formula & symmetry & method & result \\
\hline
Ra$_{3}$MnTa$_{2}$O$_{9}$ & P$\bar{3}$m1 & r2SCAN+U & magnitude of the Ta quadrupole coupling constant 278 MHz; max. NQR freq. (Ta) 59.6 MHz \\
CrMnInC & P$\bar{3}$m1 & r2SCAN meta-GGA & magnitude of the Mn quadrupole coupling constant 4.50 MHz; max. NQR freq. (Mn) 1.35 MHz; electric field gradient V$_{zz}$ at In -17.1 ×10²¹ V/m²; EFG asymmetry parameter η at the In site 0.00; magnitude of the In quadrupole coupling constant 319 MHz; max. NQR freq. (In) 53.2 MHz \\
Eu$_{2}$Zn(BO$_{3}$)$_{2}$ & C2/m & r2SCAN meta-GGA & magnitude of the Zn quadrupole coupling constant 19.3 MHz; max. NQR freq. (Zn) 5.70 MHz; electric field gradient V$_{zz}$ at B 2.62 ×10²¹ V/m²; EFG asymmetry parameter η at the B site 0.10; magnitude of the B quadrupole coupling constant 2.57 MHz; max. NQR freq. (B) 1.29 MHz \\
RBBF & R32 & r2SCAN meta-GGA & magnitude of the Be quadrupole coupling constant 0.210 MHz; max. NQR freq. (Be) 0.105 MHz; electric field gradient V$_{zz}$ at B 2.62 ×10²¹ V/m²; EFG asymmetry parameter η at the B site 0.00; magnitude of the B quadrupole coupling constant 2.57 MHz; max. NQR freq. (B) 1.28 MHz \\
NaLi$_{2}$RhH$_{6}$ & P$\bar{3}$m1 & r2SCAN meta-GGA & magnitude of the H quadrupole coupling constant 0.071 MHz; max. NQR freq. (H) 0.059 MHz \\
SrGeWO$_{6}$ & P312 & r2SCAN meta-GGA & magnitude of the Ge quadrupole coupling constant 4.32 MHz; max. NQR freq. (Ge) 0.719 MHz; electric field gradient V$_{zz}$ at W 7.52 ×10²¹ V/m²; EFG asymmetry parameter η at the W site 0.00; electric field gradient V$_{zz}$ at O 4.14 ×10²¹ V/m²; EFG asymmetry parameter η at the O site 0.50 \\
Sr$_{2}$Ni$_{2}$Sn$_{2}$N & C2/m & r2SCAN meta-GGA & magnitude of the Ni quadrupole coupling constant 8.43 MHz; max. NQR freq. (Ni) 4.69 MHz; electric field gradient V$_{zz}$ at Sn 13.5 ×10²¹ V/m²; EFG asymmetry parameter η at the Sn site 0.06; electric field gradient V$_{zz}$ at N -1.71 ×10²¹ V/m²; EFG asymmetry parameter η at the N site 0.12 \\
Na$_{2}$CaCuBr$_{5}$ & Cmc2$_{1}$ & r2SCAN+rVV10 & magnitude of the Cu quadrupole coupling constant 10.4 MHz; max. NQR freq. (Cu) 5.49 MHz \\
PaNbVO$_{6}$ & P$\bar{3}$1c & r2SCAN+U & magnitude of the V quadrupole coupling constant 0.017 MHz; max. NQR freq. (V) 0.004 MHz; electric field gradient V$_{zz}$ at O 2.73 ×10²¹ V/m²; EFG asymmetry parameter η at the O site 0.90; magnitude of the O quadrupole coupling constant 1.69 MHz; max. NQR freq. (O) 0.454 MHz \\
ThPaNi$_{2}$As$_{2}$ & P$\bar{3}$m1 & r2SCAN meta-GGA & magnitude of the Ni quadrupole coupling constant 1.17 MHz; max. NQR freq. (Ni) 0.583 MHz; electric field gradient V$_{zz}$ at As -2.75 ×10²¹ V/m²; EFG asymmetry parameter η at the As site 0.00; magnitude of the As quadrupole coupling constant 20.7 MHz; max. NQR freq. (As) 10.3 MHz \\
BaLa$_{3}$Ru & C2/m & r2SCAN meta-GGA & magnitude of the Ru quadrupole coupling constant 81.5 MHz; max. NQR freq. (Ru) 22.1 MHz \\
BaCo$_{2}$GeP & I4mm & r2SCAN meta-GGA & magnitude of the Co quadrupole coupling constant 15.1 MHz; max. NQR freq. (Co) 3.15 MHz; electric field gradient V$_{zz}$ at Ge -2.18 ×10²¹ V/m²; EFG asymmetry parameter η at the Ge site 0.00; magnitude of the Ge quadrupole coupling constant 10.3 MHz; max. NQR freq. (Ge) 1.72 MHz \\